- Ca2V2O7 (P-1), -1.5% uniaxial strain along [010]: PBEsol static dielectric constant 14.4
- CaGa2S2Se2 (Cccm): PBEsol static dielectric constant 12.1
- MgZn7O8 (P3m1), -1.5% biaxial strain in the (0001) plane: r²SCAN static dielectric constant 8.2
- BeCdSeTe (Pmm2), +0.5% uniaxial strain along [001]: PBEsol (remark: doubtful) static dielectric constant 10.9
- Rb3NbSe3Te (R3m): r²SCAN static dielectric constant 8.2
- RbK2AgO2 (I4/mmm): PBEsol static dielectric constant 10.3
- Cs2CdCl3I (I4mm): PBEsol static dielectric constant 9.1
- GeO2 (I41/amd): r²SCAN static dielectric constant 10.8 [experiment: GeO2 (phase not stated): static permittivity 7.44 (in the basal plane, 298 K, infrared)]
- LiAg3TiS4 (P-43m): PBEsol static dielectric constant 14.8
- Na2Ca2AsP (P-4m2): r²SCAN static dielectric constant 9.4
- La2C2SO (Cm): PBEsol static dielectric constant 18.9
- NaKTe (F-43m): PBEsol static dielectric constant 7.3
- CsRbV2N4 (F-43m): PBEsol (remark: doubtful) static dielectric constant 53.7
- NaLiGeF6 (P312): r2SCAN+D3(BJ)-ATM static dielectric constant 4.7
- Ca2LaNbO6 (R3), +2% biaxial strain in the (0001) plane, other dimensions held: r²SCAN static dielectric constant 24.3 [experiment: unstrained Ca2LaNbO6 (P21/c): static permittivity 23 (ceramic, at microwave frequency)]
- SrMgC2O6 (R-3), +2% biaxial strain in the (0001) plane, other dimensions held: r²SCAN static dielectric constant 9.1
- hexagonal Y2O3 (P-3m1), +0.8% biaxial strain in the (0001) plane: r²SCAN static dielectric constant 19.4 [experiment: Y2O3 (Ia-3): static permittivity 15 (gate dielectric)]
- CsYCdCl6 (P312): PBEsol static dielectric constant 6.7
- As2SO6 (C2/c): r²SCAN static dielectric constant 8.1
- Cs3RbN6I2 (P4): r²SCAN static dielectric constant 6.2
- CsLuScF7 (Amm2): r²SCAN static dielectric constant 8.5
- CdAl4O7 (C2/c): r2SCAN+D4 static dielectric constant 9.8
- SrCaBiSbO6 (R3): PBEsol static dielectric constant 27.8
- Ca2H3Br (P-3m1): r2SCAN+D3(BJ) static dielectric constant 12.6
- beta-Si3N4 (P6_3/m), -0.75% uniaxial strain along [11-20]: PBEsol static dielectric constant 8.3 [experiment: unstrained Si3N4 (β, P63/m): static permittivity 7.9 (ceramic, 298 K)]
- BaSrMgMoO6 (F-43m), at 10 GPa: PBEsol static dielectric constant 23.5
- MgOF (C2/m): r2SCAN+D3(BJ) static dielectric constant 7.7
- InGa5ScN7 (R3m): PBEsol (remark: doubtful) static dielectric constant 11.8
- MgZn3Se2Te2 (P3m1): PBEsol (remark: doubtful) static dielectric constant 10.4
- Sr4Li3AgAs4 (Imm2): r²SCAN static dielectric constant 20.3
- Rb2Li2ThO4 (C2/m), +1.5% biaxial strain in the (010) plane: r2SCAN+D3(BJ)-ATM static dielectric constant 12.8
- La4Se3S3 (Pmc2_1): PBEsol (remark: doubtful) static dielectric constant 20.4